Computed values

With r2SCAN-D4//ωB97X-D3(BJ), we obtain for the gas-phase oxidative addition Rh(MeCp) + CH4 → RhH(MeCp)(CH3) (remark: the same calculation in ωB97M-V missed its lab check on transition metals' reaction enthalpies) an enthalpy change from reactants to products at 298 K of -99.5 kJ mol⁻¹.

With HSE06, we obtain for a substitutional nitrogen impurity at the selenium site (NSe) in cristobalite-like GeSe2 [I-42d, no. 122] (remark: a further charge may be stable; a lower state may be missing; a charge may not be stable; not checked against measurements) a maximum stable charge state of 1 e.

Calculations on an O atom (neighbours Ga at 1.90 Å (which has 5 O), Zn at 2.05 Å (4 O), Zn at 2.06 Å (4 O), In at 2.16 Å (7 O)) in amorphous indium gallium zinc oxide with an atomic ratio of In:Ga:Zn = 4:1:1 (defect-free, quenched sample 6, 1 eV broadening, energy scale calibrated to ZnO's measured peak) with r2SCAN with a full core hole (remark: such values missed their lab check; a learned potential made the glass) yield a location of the 5th of 5 maxima in the O K-edge absorption cross-section of 544.7 eV.

With r2SCAN, we obtain for an O atom (bonded to 1 In and 2 Zn; to 1 In and 3 Zn without the defect; 2.88 Å from the defect) at an O vacancy holding one H (charge -1; as H on metal; the missing O was bonded to 1 In and 3 Zn; nearest metals Zn at 1.7 Å, Zn at 1.9 Å, Zn at 2.0 Å, In at 2.4 Å and Zn at 3.6 Å) in amorphous In-Ga-Zn oxide (In:Ga:Zn = 1:1:4) (remark: such values missed their lab check; a learned potential made the glass; it may ionize in a larger cell; metals trap two of the electrons, and in HSE06 such forms are almost never as stable as charge +1; includes a lasting rearrangement of the glass; the sign means little, as η is near 1) an electric quadrupole coupling constant C_Q of the O-17 nucleus of 5.32 MHz and an asymmetry parameter η of the electric field gradient tensor of 0.92.

Calculations on the reaction CH3C(C)CH* → CH3CC* + CH* on Al/Cu-terminated θ-CuAl2(101) with rev-vdW-DF2 (remark: not checked against measurements) yield a reaction energy for separately adsorbed reactants and products of 1.04 eV.

Calculations on a C atom (in C3H7O; bonded to H, O and 2 C) of reacted iPrOH (split into C3H7O (on Hf) and H (on O)) on clean monoclinic HfO2(001) slab (coverage 0.95 per nm²) with r2SCAN ΔSCF on r2SCAN+rVV10 geometries (remark: its lab check passed, but had no case like this; the surface is metastable, as it has a lower form; other products may be lower) yield an EB(C 1s) (adsorbate-free surface E_vac = 0, calibrated to one experimental line) of 291.80 eV.

With DD-RSH-CAM, we obtain for a substitutional beryllium impurity at the lead site (BePb) in Pb2ZrTiO6 [R3m, no. 160] (on the 3a site with 9 O neighbours at a mean 2.77 Å) (remark: this charge state isn't settled) a dNN(Be–O) at q = +3 of 1.61 Å, a Be off-site displacement, q = +3 of 1.05 Å, a dNN(Be–O) at q = 0 of 1.54 Å, a Be off-site displacement, q = 0 of 1.47 Å, a dNN(Be–O) at q = -1 of 1.54 Å and a Be off-site displacement, q = -1 of 1.48 Å.

With BEEF-vdW + harmonic transition-state theory on rescaled rev-vdW-DF2 geometries and vibrations, we obtain for P diffusion toward the bulk at the Mo/Si-terminated (110) face of MoSi2 in its tetragonal form (1.9 P atoms/nm², from its most stable site on the surface to that 2.15 to 4.3 Å deep) (remark: not checked against measurements; a lower route may have been missed; the saddle leads to a state with a displaced host atom) a log₁₀(k/s⁻¹) at 200 °C of -63.2, a log₁₀(k/s⁻¹) at 300 °C of -50.1 and a log₁₀(k/s⁻¹) at 400 °C of -40.8.

With r2SCAN + transition-state theory, we obtain for interstitial hydrogen in amorphous indium gallium zinc oxide (In:Ga:Zn = 2:1:1) (171-atom sample no. 8) (remark: a learned potential made the glass; the activation energy is too high, to judge by measurements) a common logarithm of the pre-exponential diffusion constant D₀ in cm² s⁻¹, charge state +1, 100 to 400 °C of -2.0.

With PBE0-D3(BJ)/SMD//B3LYP-D4, we obtain for breaking of the Si–O bond in the SiO2 model compound Si(OSiH3)3-OSiH3 by HF combined with HCl under aqueous conditions (3 further explicit waters, etchant at 1 mol/L, its parts already together, associative path) (remark: this method missed its lab check; in ωB97M-V/SMD it lies below a neighboring minimum, so is no barrier from that side) a Gibbs energy ΔG of transition state 2 (transfer of hydrogen) relative to the infinitely separated reactants at 25 °C of 66.7 kJ mol⁻¹.

With DD-PBE0, we obtain for Cl occupying the oxygen site in a-InGaZnO4 cooled from the melt at 270 K/ps (mean over sites) (remark: a learned potential made the glass; not checked against measurements; a lower hop is often missed; one hop doesn't show how mobile it is; the sites that gave a value needn't be typical) a lowest Cl hopping barrier, q = +1 of 1.81 eV.

With rev-vdW-DF2, we obtain for C49-TiSi2(021), Si-terminated, with one Si at 0.3 Å depth replaced by Rh (axes a < c < b) (remark: the real surface would probably be partly covered by its own adatoms) a height h of Rh above the top atoms of the bare surface of -0.50 Å, a Δr(Rh) relative to the lattice site of 0.59 Å, a closest rhodium–silicon contact distance of 2.49 Å, a closest rhodium–titanium contact distance of 2.55 Å, a Rh Bader charge of -0.87 e and a largest shift in a host atom's position of 0.29 Å.